Simulation summary

initially bare 4H-SiC(11-20) after adsorption of 22.4 F per nm², reaction HF(g) → F(surface) + 1/2 H2(g), periodic surface cell, 1.07 nm² in area
functional: rev-vdW-DF2//r²SCAN+rVV10
remark: r2SCAN+rVV10 missed its lab check on metals; a rebuilt layer, which a real surface needn't reach
mean reaction energy between zero coverage and this coverage: -1.27 eV

the reaction Ir(C2H4)2(acac)* → Ir(C2H4)(acac)* + C2H4* on Ir(111) precovered with 15.5 Zn per nm², 1.61 nm² cell, acac: acetylacetonate
functional: rev-vdW-DF2
Ir-C separation at the saddle point for the dissociating bond: 2.97 Å
TS imaginary mode frequency with a frozen slab (absolute value): 81 cm-1
net Bader charge of the adsorbate at the transition state: -0.53 e
zero-point energy correction to the forward activation energy: -0.11 eV

reaction Cu(acac)* + H* → Cu* + Hacac* on Al/Cu-terminated η2-CuAl(001) (axes b < c < a), Hacac: acetylacetone (enol), acac: acetylacetonate
functional: rev-vdW-DF2
remark: this method puts whole depositions too far uphill
reaction energy with each species adsorbed separately: 0.26 eV

AlSb (F-43m) with 6.25% of the Al atoms replaced by Mg (1.1×10²¹ cm⁻³), ordered neutral dopants, r2SCAN+rVV10 lattice parameters of the pristine host, spin-orbit coupling neglected
functional: HSE06 on r²SCAN geometries
remark: not checked against measurements
Fermi-surface band velocity as a fraction of the undoped band's, corrected for folding by the dopant superlattice: 0.96
spectral weight of the unfolded band at the Fermi surface: 84 %
contribution of magnesium orbitals to the band on the Fermi surface (FS): 1.0 %
site-projected band weight at the Fermi surface (replaced atom, before doping): 0.9 %

germanium on the gallium site near the interface of SiO2 on polar-face GaN, depth 3.2 Å in the GaN, Ga-polar (0001) face against SiO2, interface 1
functional: DFT-HSE06
remark: one site in one model; shallow levels aren't counted
stable defect charge at EF − EV = 0, with EV that of GaN: 1 e
favored charge state under n-type-limit conditions, EF = EC of GaN: 0.00 e

the transition state in the aqueous oxidation of the Ge-Ge bond of GeH(GeH3)(SiH3)-GeH3 (a cluster model of SiGe) by H2O2, 3 further explicit waters, etchant at 1 mol/L, one-step oxidation; at this point: 2 Ge-O bonds form, Ge-Ge breaks and O-O breaks
functional: ωB97M-V/SMD//B3LYP-D4
WBI of the Ge–Ge bond to the leaving group: 0.78
IAO charge on the central Ge atom: 0.05 e
partial charge on the leaving germanium from intrinsic atomic orbital analysis: 0.37 e
WBI(Ge–O, forming): 0.20

protonolysis reaction In(OH)F2(g) + H2O(g) → In(OH)2F(g) + HF(g)
functional: collision-limit rate theory on ωB97M-V//ωB97X-D3(BJ)
remark: this method missed its lab check on rates; no saddle was found, and the real rate may be far lower
upper bound on log₁₀(k∞/k_coll) at 100 °C: -3.9
upper bound on log₁₀(k∞/k_coll) at 200 °C: -3.2
upper bound on log₁₀(k∞/k_coll) at 300 °C: -2.8
upper bound on log₁₀(k∞/k_coll) at 400 °C: -2.4

W(110)-(2×1)-O, 0.5 ML O in threefold hollow sites, recoil ejection of W from the surface, W given 11.22 eV along the outward surface normal, 10 W-W and 1 W-O bonds to the rest of the surface, Δz = 1.20 Å below the highest atom, 1.13 nm² cell, 0 K, single run
functional: r²SCAN molecular dynamics
magnetic moment from the spin density inside the W's atomic spheres at a simulation time of 162.68 fs: 4.31 μB
magnetic moment from the spin density inside the W's atomic spheres at a simulation time of 210.68 fs: 4.45 μB
magnetic moment from the spin density inside the W's atomic spheres at a simulation time of 270.68 fs: 4.50 μB